First-principles data

## As2BiSbSr4Zn2 (space group Cm, No. 8)
DFT-HSE06 results
remark: doubtful: it includes the strain energy of another functional's geometry
energy of mixing from Sr2ZnAsBi and Sr2ZnAsSb in the Cmc21 structure: 0.599 meV/atom